compound & space group & method & nearest neighbours (Fe–Se) [Å] & nearest neighbours (Mo–Se) [Å] \\
\hline
FeMo₆Se₈ & P1 & r2SCAN & 2.40 & 2.53 \\